Simulation summary

otherwise clean Si(001)-2×1, reaction CH(CH3)2* → H* + C3H6(g) (β-hydride elimination; the group's β H atom goes to a surface Si atom that is two bonds from its site) at the two atoms of one dimer (Si-CH(CH3)2 and Si-H), 2.36 nm² cell by r2SCAN+rVV10 (remark: a state with two lone dangling bonds may have a lower, spin-polarized form) -> d(H-Si) of the new bond, product 1.49 Å